Computed values

Compound  System  Functional  Remark  Trap charge state in equilibrium with E_F at E_v of 4H-SiC [e]  Stable charge q for a Fermi energy at the 4H-SiC conduction-band edge [e]
a C dangling bond (backed by three Si, a C adatom over a second-layer C) with added H near the interface of SiO2 on the polar faces of 4H-SiC  0.4 Å into the amorphous SiO2 from interface 1, the Si face, (0001), of 4H-SiC against SiO2  DFT-HSE06  one site in one model; shallow levels aren't counted; a lower structure may be missing; the defect moves or rebonds away from this site  2  0.00